formula, symmetry, case, functional, remark, DOS at E_F [states/eV per atom]
Pb2BiVO6 (lead bismuth vanadium oxide), P4/mmm, at 3 GPa, r²SCAN, not the ground state; doubtful, 0.076